Simulation summary

Compound, Case, Functional, Remark, Equilibrium defect charge for any Fermi-level position within the band gap of monolayer MoS2 [e]
an O dangling bond (backed by two Al) with added H near the interface of amorphous Al2O3 on monolayer MoS2, 1.2 Å into the amorphous Al2O3 from interface 1, r2SCAN+rVV10, one site in one model; shallow levels aren't counted; a lower structure may be missing, 0.00